Calculated properties

cristobalite-type BPO4 (space group I-4), neutral P vacancy, 48-atom cell by PBE0@PBE => calculated width of the largest electronic gap close to EF 5.120 eV, calculated HOMO-LUMO energy gap ΔEHL 2.262 eV, cell spin magnetic moment 5 μ_B, largest local magnetic moment (spin contribution) 0.693 μ_B
Pb1 Se1 Sn1 Te1 (space group P4/nmm), neutral Sn-site vacancy, pure-element reservoirs, 32-atom supercell by MACE-MPA-0 (machine-learned potential) (remark: doubtful: it includes the strain energy of another functional's geometry) => E_f 0.6 eV
Au1 Bi1 Pt1 Sn1 (space group P3m1) by DFT (PBE) (remark: doubtful: the cell and its end members may not have kept one structure) => E_mix (ref. Pt₂BiSn and Au₂BiSn, both P6̄m2) -2.130 meV/atom
Co1 Ge1 Ni1 Si1 (space group P2₁/m) by SevenNet-0 (machine-learned potential) => volume 13 A^3/atom
S1 Se1 Zr1 (space group C2/m), isolated sheet, thickness 1 layer by DFT-LDA => E_vac − E_VBM 6.1 eV
Rb4PtPdC4 (space group P-3m1), (11-20) surface, 5.3 Å film by revPBE => E_vac − E_VBM 0.8 eV
PbSO3 (space group P21/m), (010) surface, 10.8 Å film by DFT (PBE) => surface energy per unit area 0.3 J/m^2
Mo3TlTe3 (space group P63/m), (10-10) surface, 8.2 Å film by DFT (PBE) => calculated band-gap energy 0.0 eV
ordered Mg₀.₅Zn₀.₅F₂ (space group I4₁md) by SevenNet-l3i5 (machine-learned potential) => volume 12 A^3/atom
Hf1 Si1 Ta1 (space group Pnma), neutral Ta-on-Hf antisite, pure-element reservoirs, 24-atom supercell by SCAN (remark: doubtful: it includes the strain energy of another functional's geometry) => E_f 0.5 eV
Au1 Ni2 Sn1 (space group Fm3̄m), neutral Ni-on-Sn antisite, 32-atom simulation cell by DFT (PBEsol) => mean radial displacement of the defect's first coordination shell (positive outward) -0.033 angstrom, maximum host-atom displacement 0.081 angstrom
ilmenite-type manganese metagermanate (space group R3̄), Bi-for-Ge substitution, substitution level 1/8 by DFT-LDA (remark: doubtful: it includes the strain energy of another functional's geometry) => substitutional energy 3.5 eV
ordered Sn₀.₂₅Si₀.₇₅(112̄0) surface (space group P3m1), 6.0 Å film with H-terminated surfaces by DFT (PBE) (remark: doubtful: it includes the strain energy of another functional's geometry) => E_surf with the bulk solid and H₂ molecules as reference states 0.041 J/m^2
Al3 Cu1 La1 (space group I4mm) by DFT (PBEsol) => heat of formation -0.5 eV per atom
bcc tantalum(110) surface, film thickness 18.5 Å by optB88-vdW => vacuum work function 5.1 eV [experiment: work function 4.8 eV (single crystal, (110) face, linear temperature fit extrapolated to 0 K, thermionic emission)]
ordered W₀.₅Mo₀.₅Te₂ (space group Pm), isolated sheet, layer count 2 by PBE+D3(BJ) => cleaving energy 0.6 J/m^2